Calculated properties

| formula | symmetry | method | result |
|---|---|---|---|
| tetragonal LiZn₁₂ | I4/mmm, No. 139 | r2SCAN | bulk modulus 77 GPa |
| KNaSn2Br6 | R3 | HSE06 | calculated least direct gap 2.50 eV |
| tetragonal ZrCo₂Ge₂ | I4/mmm, No. 139 | r2SCAN | largest atomic moment 0.61 μB; magnetisation 0.00 T; size of the spin polarisation at Fermi level 0.0 %; lead of parallel spins over the best other order -6 meV per magnetic atom |
| TiMoN2 | P63/mmc | r2SCAN | formation energy -1.0 eV per atom |
| tetragonal WGaGe₂ | P4₂/mnm, No. 136 | r2SCAN | volume 19 Å³ per atom |
| O3-potassium chromite | - | r2SCAN+U | density 4.26 g/cm³; energy above competing phases -66 meV/atom |
| orthorhombic TlAuO₂ | Cmcm, No. 63 | r2SCAN | hole mass in the lightest direction 0.78 mₑ; holes' distance to the next band at their edge 0.36 eV; electrons' least distance to the next band, among the states near their edge 0.00 eV; least vertical distance from the holes' band to the next, near its edge, in r2SCAN 0.30 eV |
| tetragonal EuAgCl₄ | I4₁/a, No. 88 | r2SCAN+rVV10 | magnetic moment 1.0 μB per atom |